HSE06 gives the SnZn2Se4 (101) surface (space group I-42m, no. 121) (outermost layer Se, subsurface Zn, from the bulk band edges) a CBM depth below vacuum of 4.40 eV.
r2SCAN with HSE06 band edges predicts that V_O in ReNa3Rb2O6 (space group C2/m, no. 12) (Wyckoff site 4i, x = 0.3, y = 0, z = 0.67) (remark: further charges may be stable) has an emission linewidth at room temperature for hole capture by the +1 charge state of 0.61 eV.
r2SCAN+U+rVV10 gives the (11-1) surface plane of NiRe2O8 (nickel(II) perrhenate) (space group C2/m, no. 12) (outermost layer O, subsurface O and O) a change in distance of the outermost O atoms from the slab midplane on relaxation of 0.07 angstrom.
HSE06 predicts that the GeSiO4 (0001) surface (space group P3121, no. 152) (outermost layer O, subsurface Si, from the bulk band edges) has a CBM depth below vacuum of 3.42 eV.